Simulation summary

harmonic transition-state theory on RPBE//rev-vdW-DF2 gives the reaction SiF* → F* + Si* on Si-terminated NbSi2(10-12) precovered with 13.7 Si per nm² (lateral cell area: 1.53 nm²) (remark: the surface itself rearranges; the layer has a lower arrangement that the search missed) a log₁₀ of the forward rate constant k_f (s⁻¹) at 200 °C of 6.1, a log₁₀ of the forward rate constant k_f (s⁻¹) at 300 °C of 7.2, a log₁₀ of the forward rate constant k_f (s⁻¹) at 400 °C of 8.1 and a log10(k_rev/s⁻¹) at 300 °C, per site at unit coverages of 4.3.
LAK on r2SCAN geometries predicts that an O atom (bonded to 3 In and 1 Zn; 3.16 Å from the defect) at an O vacancy (charge +2; the missing O was bonded to 3 In and 1 Zn; nearest metals In at 2.3 Å, In at 2.5 Å, In at 2.6 Å, In at 2.8 Å and Zn at 2.9 Å) in amorphous indium-zinc oxide (2:1 In:Zn) (remark: such values missed their lab check; a learned potential made the glass; includes a lasting rearrangement of the glass) has a C_Q(¹⁷O) of 1.83 MHz.
RPBE gives a 4-atom Co cluster on bare CoSi2(111), ending in a Si-Co-Si trilayer (putative global minimum, unreacted with the surface) (remark: the same calculation in r2SCAN+rVV10 missed its lab check; the flat form isn't level) a −E_form per atom of the adsorbed cluster, relative to isolated adatoms (positive = stable) of -0.35 eV, a detachment energy of one atom to an isolated adatom of 0.06 eV, an excess energy per atom relative to the bulk metal of -0.17 eV, a mean adsorption energy per atom relative to free atoms (positive = exothermic) of 4.52 eV and a binding energy relative to separate adsorbed clusters of 2 and 2 atoms (positive if bound) of 1.64 eV.
r2SCAN on HSE06 geometries predicts that a Zn–Li defect pair (Zn_Ga–Li_i) in monoclinic Ga2O3 (charge +1, spin 1/2, on the Ga site with 4 O at a mean 1.84 Å, about C1 symmetry, nucleus: Ga with 4 O at 1.82 to 1.89 Å, 3.24 Å from the atom with the most spin) has a ⁶⁹Ga quadrupole coupling constant of 23.7 MHz and an atomic spin population (Voronoi partitioning) of -0.003 electrons.